DFT results

HSE03 predicts that Mo3Au (space group Pm-3n) has a computed band gap Eg of 0.00 eV.
r2SCAN+rVV10 gives MgSn5O6 (space group P4mm) an electron effective mass of 0.37 mₑ.
HSE gives Ba2CaTcO6 (space group I4/m) a density of states within about 0.2 eV of the Fermi energy of 0.459 states/eV per atom.
SevenNet-0 (machine-learned potential) gives Ti4Ru2Fe4Ir2Zn3Ga (space group Fmm2) (at 2 GPa) an atomic volume of 13.4 Å³/atom.
PBEsol+DMFT gives PtCo4Al5 (space group P4/m) a largest screened d-shell local moment in the paramagnetic phase of 0.291 Bohr magnetons, a max. instantaneous d moment of 1.332 Bohr magnetons and a quasiparticle mass renormalization of 1.579.
r²SCAN gives BaCu2Si (space group Pmmn) a density of states within about 0.2 eV of the Fermi energy of 0.312 states/eV per atom.
GGA-PBEsol predicts that Cd2ZnSe2Te (space group I-4m2) has a lowest optical phonon frequency at Γ (imaginary shown as negative) of 36.59 cm^-1.
PET-OMat-S (machine-learned potential) predicts that TaTi5C2 (space group Pm) has a ΔHf of -0.44 eV/atom.
r²SCAN predicts that Lu3FeO6 (space group Cmc21) has an atomic volume of 12.6 Å³/atom.
revTPSS gives CrPt6Pb (space group P4/mmm) a ΔHf of -0.16 eV/atom.
LAK predicts that RuIrCo (space group P3m1) (at 8 GPa) has a total magnetic moment per atom of 0.75 μ_B/atom.
GGA-PBEsol gives BiPTe2S4 (space group P1) (at 2 GPa) (remark: doubtful: the cells may differ in a second way, such as a distortion that only some of them made, so their differences needn't come from the stated change) a computed Eg^dir of 1.204 eV.
GGA-PBEsol gives Mo2Au (space group I4/mmm) (at 5 GPa) a density of states within about 0.2 eV of the Fermi energy of 0.724 states/eV per atom and a ⟨vF⟩ of 5.582 10⁵ m/s.
RPA@r2SCAN predicts that RhPS (space group Pmn21) has a ΔHf of -0.81 eV/atom.
HSE06+D3(BJ) predicts that AsAt3 (space group R-3) has a ΔHf of -0.39 eV/atom.
GGA-PBEsol predicts that Cd5ZnS4Te2 (space group P3m1) has a polycrystalline shear modulus in the Voigt-Reuss-Hill approximation of 15.22 GPa, a polycrystalline Young's modulus (Hill) of 41.68 GPa, a C11 of 72.19 GPa, a C12 of 43.19 GPa, a C13 of 39.65 GPa and a C33 of 92.21 GPa.
r²SCAN predicts that FeRu3Al12 (space group Amm2) (biaxially strained by -2.25% in the (001) plane) has a strain energy of 13.56 meV/atom and a mean in-plane normal stress in the tension-positive convention of -5.836 GPa.
PBEsol+DMFT gives Cr4ZrSe8 (space group P-3m1) (same cell size and shape as Cr4TiSe8) a largest screened d-shell local moment in the paramagnetic phase of 2.994 Bohr magnetons and a max. instantaneous d moment of 3.266 Bohr magnetons.
r²SCAN predicts that Al4NSb3 (space group Cm) has a computed band gap Eg of 0.00 eV.
revM11 predicts that Te2Se (space group P63mc) (+3% uniaxial strain along [0001]) has a computed band gap Eg of 4.44 eV.
r²SCAN predicts that InAg2SnBi (space group C2/m) has a density of states within about 0.2 eV of the Fermi energy of 0.388 states/eV per atom.
r²SCAN predicts that Y3Zn2Ga (space group P-3m1) (biaxially strained by +0.8% in the (0001) plane) has a strain component in the direction normal to (0001) of -0.327 %.
PBEsol+DMFT predicts that Ta3NbFe4Co4Ga4 (space group P-43m) (biaxially strained by -1.5% in the (111) plane) has a computed band gap Eg of 0.00 eV.
GGA-PBEsol gives CoNi3Al2 (space group Pmmm) (magnetic configuration: parallel) a maximum local spin moment of 1.466 Bohr magnetons, a density of states within about 0.4 eV of the Fermi energy of 0.826 states/eV per atom and an electron spin polarization in an energy window around EF of -44.11 %.
r2SCAN+D3(BJ) gives TaNbS4 (space group P-3m1) (-1% biaxial strain in the (0001) plane) a strain component in the direction normal to (0001) of 0.257 %.
r²SCAN gives Pd5AuSb3 (space group P63/mcm) (at 2.5 GPa) a density of states within about 0.4 eV of the Fermi energy of 0.372 states/eV per atom.
HSE gives copper aluminate spinel (+0.5% strain applied along the [111] axis) a total magnetic moment per atom of 0.14 μ_B/atom.
SCAN predicts that AgCd (space group Pm-3m) (biaxially strained by +2.25% in the (001) plane) (remark: doubtful) has a strain energy of -0.081 meV/atom.
BLYP gives hcp copper (space group P63/mmc) (remark: without LO-TO splitting) an ω_max(Γ) of 208 cm^-1.
GGA-PBEsol gives MoRuCo2 (space group I4/mmm) a ΔHf of 0.01 eV/atom.
PBEsol+DMFT gives Ta2RuSi2 (space group P4/mbm) a computed band gap Eg of 0.00 eV.
vdW-DF-C09 predicts that IrCu7 (space group P4/mmm) has a density of states within about 0.2 eV of the Fermi energy of 0.469 states/eV per atom.